Simulation summary

Calculations on TlLa₂NiO₆ [P2₁/c] with HSE06 yield a theoretical minimum direct band gap of 2.03 eV and a theoretical band gap in the presence of spin-orbit coupling of 1.53 eV. With GW (G0W0 from r2SCAN), we obtain for Ca3AsN [Pnma] a theoretical minimum direct band gap of 2.12 eV, a VBM quasiparticle weight Z of 0.75, a quasiparticle weight at the conduction band minimum of 0.78, a theoretical band gap in the presence of spin-orbit coupling of 2.09 eV and a theoretical SOC-corrected minimum direct gap of 2.09 eV. Calculations on K2GaI5 [I4mm] with HSE06 yield a theoretical minimum direct band gap of 2.31 eV, a theoretical band gap in the presence of spin-orbit coupling of 1.93 eV and a theoretical SOC-corrected minimum direct gap of 2.03 eV. Calculations on ordered K₁.₅Na₀.₅NpTe₃ [C2/m] with HSE06 yield a theoretical minimum direct band gap of 1.70 eV. With HSE06, we obtain for AgPaSe₃ [C2/m] a theoretical minimum direct band gap of 1.78 eV, a theoretical band gap in the presence of spin-orbit coupling of 1.64 eV and a theoretical SOC-corrected minimum direct gap of 1.64 eV. Calculations on SrYAgF6 [P-31c] with HSE06 yield a theoretical minimum direct band gap of 5.19 eV and a theoretical band gap in the presence of spin-orbit coupling of 5.11 eV. With r2SCAN, we obtain for K2Na2ThO4 [C2/m] a theoretical minimum direct band gap of 2.43 eV and a theoretical band gap in the presence of spin-orbit coupling of 2.32 eV. Calculations on scheelite-type praseodymium arsenate with HSE06 (remark: 4f levels left out) yield a theoretical minimum direct band gap of 6.22 eV.